compound; space group; case; theory; remark; result
Nb4N3; I4/mmm; Si on Nb's site, the lowest of the inequivalent sites, rich limits set by the pure elements or spontaneous vacancies, ignoring other compounds; PBEsol on r2SCAN geometries; not checked against measurements; "solution energy of Si under Nb-rich conditions, relative to bulk Si 2.87 eV; solution energy of Si under N-rich conditions, relative to bulk Si 0.83 eV"
Ni3 Si1; Pm-3m; tin atom occupying a nickel lattice site, Δμi ≤ 0 and vacancy E_f ≥ 0 as the only bounds on the rich limits, no limits from other compounds; optB86b-vdW on r2SCAN geometries; not checked against measurements; "solution energy of Sn under Ni-rich conditions, relative to bulk Sn 1.85 eV; solution energy of Sn under Si-rich conditions, relative to bulk Sn 1.24 eV"
Ru1 Si1; Pm-3m; manganese at an interstitial site; optB86b-vdW on r2SCAN geometries; "not checked against measurements; it pushes an atom of Si off its site"; E_sol(Mn) vs. bulk Mn 5.71 eV
additional silver atom in the amorphous In2O3 matrix; -; charge +1, Fermi level at the gap centre, ⟨lowest-energy site⟩ averaged over the simulation cells; r2SCAN+rVV10 on r2SCAN geometries; "not checked against measurements; a learned potential made the glass"; "solution energy with bulk silver as the reference state 0.17 eV; solution energy relative to a free Ag atom -3.01 eV"